DFT results

With r²SCAN+rVV10, we obtain for P4Si3Zn (No. 10) an E_form of -0.18 eV atom⁻¹.